Relaxed structures from a DFT study of MoH2Cp2 adsorbed on Mo(110) precovered with 6.8 O per nm²

They can include metastable forms and reference structures, such as a clean host or a free molecule. Learned potentials proposed many of the starting structures, and made any amorphous part.

A slab (C10H12Mo101O12), relaxed in rev-vdW-DF2 with the first 50 atoms held:
135
Lattice="13.6343 0 0 -4.5448 12.8545 0 0 0 25" pbc="T T F"
Mo 0 0 6
Mo 2.727 0 6
Mo 5.454 0 6
Mo 8.181 0 6
Mo 10.907 0 6
Mo -0.909 2.571 6
Mo 1.818 2.571 6
Mo 4.545 2.571 6
Mo 7.272 2.571 6
Mo 9.998 2.571 6
Mo -1.818 5.142 6
Mo 0.909 5.142 6
Mo 3.636 5.142 6
Mo 6.363 5.142 6
Mo 9.089 5.142 6
Mo -2.727 7.713 6
Mo 0 7.713 6
Mo 2.727 7.713 6
Mo 5.454 7.713 6
Mo 8.181 7.713 6
Mo -3.636 10.284 6
Mo -0.909 10.284 6
Mo 1.818 10.284 6
Mo 4.545 10.284 6
Mo 7.272 10.284 6
Mo 0.909 1.286 8.226
Mo 3.636 1.286 8.226
Mo 6.363 1.286 8.226
Mo 9.089 1.286 8.226
Mo 11.816 1.286 8.226
Mo 0 3.856 8.226
Mo 2.727 3.856 8.226
Mo 5.454 3.856 8.226
Mo 8.181 3.856 8.226
Mo 10.907 3.856 8.226
Mo -0.909 6.427 8.226
Mo 1.818 6.427 8.226
Mo 4.545 6.427 8.226
Mo 7.272 6.427 8.226
Mo 9.999 6.427 8.226
Mo -1.818 8.998 8.226
Mo 0.909 8.998 8.226
Mo 3.636 8.998 8.226
Mo 6.363 8.998 8.226
Mo 9.089 8.998 8.226
Mo -2.727 11.569 8.226
Mo 0 11.569 8.226
Mo 2.727 11.569 8.226
Mo 5.454 11.569 8.226
Mo 8.181 11.569 8.226
Mo -0.01 0.028 10.447
Mo 5.469 0.009 10.438
Mo 4.54 2.581 10.434
Mo 7.271 2.551 10.448
Mo 9.99 2.58 10.426
Mo 11.786 5.165 10.441
Mo 5.417 7.724 10.424
Mo 1.812 10.281 10.419
Mo 4.511 10.307 10.438
Mo 7.229 10.306 10.418
Mo 2.73 0.023 10.485
Mo 10.893 0.011 10.454
Mo 1.814 2.596 10.484
Mo 12.722 2.574 10.459
Mo 0.894 5.148 10.466
Mo 3.632 5.149 10.476
Mo 6.357 5.135 10.473
Mo 9.081 5.152 10.481
Mo -0.02 7.721 10.466
Mo 2.721 7.725 10.465
Mo 8.163 7.723 10.47
Mo 10.854 7.766 10.507
Mo -0.907 10.289 10.481
Mo 9.976 10.305 10.48
Mo 3.651 12.846 10.464
Mo 6.269 8.998 12.538
Mo 6.384 1.258 12.593
Mo 11.747 1.457 12.623
Mo 10.887 3.957 12.562
Mo -1 6.514 12.602
Mo 7.113 6.451 12.621
Mo 0.808 8.98 12.636
Mo 2.647 11.495 12.631
Mo 3.671 1.243 12.674
Mo 9.094 1.347 12.665
Mo 0.862 1.4 12.706
Mo 2.726 3.83 12.728
Mo 5.508 3.805 12.671
Mo 8.226 3.858 12.657
Mo -0.066 3.99 12.715
Mo 1.728 6.412 12.715
Mo 4.466 6.388 12.654
Mo 3.532 8.957 12.656
Mo 8.867 9.131 12.714
Mo 0.011 11.521 12.66
Mo -2.769 11.649 12.655
Mo 5.453 11.6 12.74
Mo 8.14 11.628 12.66
Mo 10.006 6.547 12.815
Mo -2.005 9.174 12.86
O 6.908 4.833 13.829
O 9.625 4.86 13.839
O 0.332 7.353 13.842
O -4.047 12.583 13.847
O 2.379 2.177 13.889
O -0.553 2.341 13.862
O 4.214 4.74 13.865
O 1.357 4.786 13.914
O 3.205 7.369 13.875
O 10.208 8.204 13.949
O -0.483 9.914 13.889
O -1.277 12.467 13.857
H 9.711 0.932 14.438
H 3.115 10.995 14.413
C 7.035 9.26 14.703
C 5.638 9.745 14.668
C 7.923 10.444 14.684
C 7.04 11.651 14.695
Mo 3.716 12.703 14.783
H 5.709 1.766 14.944
C 5.63 11.223 14.871
H 4.839 9.141 15.114
H 7.38 12.561 15.196
H 7.297 8.371 15.28
H 8.838 10.472 15.285
C 6.447 1.2 15.529
H 5.119 11.592 15.814
H 0.884 12.081 15.809
H 8.06 2.716 15.871
C 1.725 12.734 16.033
C 7.659 1.724 16.067
C 8.235 0.73 16.913
C 2.826 12.436 16.891
H 9.147 0.84 17.494
H 2.962 11.517 17.455

A slab (C10H12Mo101O12), relaxed in rev-vdW-DF2 with the first 50 atoms held:
135
Lattice="13.6343 0 0 -4.5448 12.8545 0 0 0 25" pbc="T T F"
Mo 0 0 6
Mo 2.727 0 6
Mo 5.454 0 6
Mo 8.181 0 6
Mo 10.907 0 6
Mo -0.909 2.571 6
Mo 1.818 2.571 6
Mo 4.545 2.571 6
Mo 7.272 2.571 6
Mo 9.998 2.571 6
Mo -1.818 5.142 6
Mo 0.909 5.142 6
Mo 3.636 5.142 6
Mo 6.363 5.142 6
Mo 9.089 5.142 6
Mo -2.727 7.713 6
Mo 0 7.713 6
Mo 2.727 7.713 6
Mo 5.454 7.713 6
Mo 8.181 7.713 6
Mo -3.636 10.284 6
Mo -0.909 10.284 6
Mo 1.818 10.284 6
Mo 4.545 10.284 6
Mo 7.272 10.284 6
Mo 0.909 1.286 8.226
Mo 3.636 1.286 8.226
Mo 6.363 1.286 8.226
Mo 9.089 1.286 8.226
Mo 11.816 1.286 8.226
Mo 0 3.856 8.226
Mo 2.727 3.856 8.226
Mo 5.454 3.856 8.226
Mo 8.181 3.856 8.226
Mo 10.907 3.856 8.226
Mo -0.909 6.427 8.226
Mo 1.818 6.427 8.226
Mo 4.545 6.427 8.226
Mo 7.272 6.427 8.226
Mo 9.999 6.427 8.226
Mo -1.818 8.998 8.226
Mo 0.909 8.998 8.226
Mo 3.636 8.998 8.226
Mo 6.363 8.998 8.226
Mo 9.089 8.998 8.226
Mo -2.727 11.569 8.226
Mo 0 11.569 8.226
Mo 2.727 11.569 8.226
Mo 5.454 11.569 8.226
Mo 8.181 11.569 8.226
Mo 7.28 2.566 10.44
Mo -2.72 7.708 10.434
Mo 0.022 7.719 10.384
Mo 5.416 7.732 10.428
Mo -0.901 10.278 10.447
Mo 7.271 10.309 10.441
Mo 3.636 12.833 10.401
Mo -0.01 0.028 10.494
Mo 2.72 0.012 10.464
Mo 10.887 0.006 10.492
Mo 1.793 2.582 10.459
Mo 4.531 2.583 10.457
Mo 9.98 2.567 10.474
Mo 12.712 2.581 10.465
Mo 3.614 5.131 10.463
Mo -1.822 5.151 10.47
Mo 0.891 5.159 10.474
Mo 6.334 5.172 10.459
Mo 9.059 5.165 10.53
Mo 2.72 7.708 10.463
Mo 8.142 7.733 10.459
Mo 1.857 10.258 10.475
Mo 4.539 10.283 10.47
Mo 9.981 10.296 10.462
Mo 0.908 12.848 10.471
Mo 6.423 1.271 12.554
Mo 5.452 3.795 12.647
Mo 1.627 6.435 12.608
Mo -1.04 6.452 12.64
Mo -1.76 8.938 12.55
Mo 9.158 9.027 12.636
Mo 0.085 11.514 12.617
Mo 5.403 11.738 12.624
Mo 0.874 1.294 12.676
Mo 3.577 1.275 12.699
Mo 9.007 1.426 12.67
Mo 11.765 1.366 12.749
Mo 2.669 3.849 12.655
Mo 10.926 3.857 12.657
Mo 8.094 3.974 12.698
Mo 4.51 6.432 12.682
Mo 7.113 6.535 12.69
Mo 9.879 6.477 12.694
Mo 0.882 8.944 12.665
Mo 6.374 9.058 12.661
Mo -2.657 11.567 12.707
Mo 2.778 11.639 12.705
Mo 8.171 11.64 12.71
Mo -0.028 3.816 12.775
Mo 3.627 8.987 12.761
O 5.116 2.112 13.814
O 4.088 4.67 13.805
O -2.978 9.831 13.839
O 7.88 9.987 13.817
O -0.425 2.21 13.944
O 9.479 2.973 13.86
O 1.345 4.833 13.875
O 11.297 5.512 13.855
O 8.436 5.618 13.889
O -3.986 12.524 13.866
O -1.176 12.459 13.867
O 6.753 12.588 13.888
H 1.413 11.784 14.153
H 3.346 11.273 14.504
C 5.334 9.267 14.712
C 5.362 6.899 14.823
C 3.967 7.336 14.776
C 6.207 8.087 14.789
Mo 1.9 10.136 14.806
C 3.918 8.821 14.909
H 3.17 6.713 15.19
H 5.655 10.216 15.151
H 5.657 5.971 15.314
H 7.179 8.135 15.281
H -1.172 10.333 15.293
H -0.098 7.899 15.781
C -0.24 10.141 15.814
H 3.517 9.22 15.873
C 0.317 8.856 16.087
H 0.393 12.199 16.438
C 0.574 11.127 16.456
C 1.467 9.053 16.897
C 1.637 10.455 17.123
H 2.109 8.263 17.281
H 2.422 10.92 17.714
